First-principles data

Calculations on YAgS2 (No. 156) with r²SCAN yield a vibrational free energy at 50 K of 30 meV atom⁻¹, a vibrational free energy at 100 K of 24 meV atom⁻¹, a vibrational free energy at 200 K of 2 meV atom⁻¹, a vibrational free energy at 298 K of -31 meV atom⁻¹, a vibrational free energy at 600 K of -174 meV atom⁻¹ and a vibrational free energy at 1000 K of -424 meV atom⁻¹.

Calculations on BaSn3S6 (P21/m) with r²SCAN+rVV10 yield a vibrational free energy at 50 K of 32 meV atom⁻¹, a vibrational free energy at 100 K of 27 meV atom⁻¹, a vibrational free energy at 200 K of 7 meV atom⁻¹, a vibrational free energy at 298 K of -23 meV atom⁻¹, a vibrational free energy at 600 K of -159 meV atom⁻¹ and a vibrational free energy at 1000 K of -399 meV atom⁻¹.